Calculated properties

When Sc3Zn4Al2 (space group No. 12) is calculated with DFT-r2SCAN, the electrons per atom (filled shells, Sc 3d) is 2.1, the band centre from the Fermi level (filled shells, Sc 3d) is -1.65 eV, the electrons per atom (filled shells, Zn 3d) is 9.9, the band centre from the Fermi level (filled shells, Zn 3d) is -7.42 eV, the electrons per atom (filled shells, Al 3p) is 3.2 and the band centre from the Fermi level (filled shells, Al 3p) is -2.55 eV.
When SrMgIn6 (space group No. 123) is calculated with DFT-r2SCAN, the electrons per atom (filled shells, In 5s) is 1.2, the band centre from the Fermi level (filled shells, In 5s) is -5.34 eV, the electrons per atom (filled shells, In 5p) is 2.2 and the band centre from the Fermi level (filled shells, In 5p) is -2.76 eV.